Within HSE06, P<sub>Si</sub> (site 6 of 6) in Ge3 Si6 Sn1 in R3m (substituted fraction x = 1/42) is found to have a computed widest DOS gap near the Fermi level E<sub>F</sub> of 0.251 eV and a computed E<sub>LUMO</sub> − E<sub>HOMO</sub> of 0.000 eV. Within SG4, V substituting for Hf (14-fold site) in Hf4NiGe4 in C2/m (1 in 12) is found to have a DOS near E<sub>F</sub> (about ±0.4 eV) of 0.466 states/eV per atom.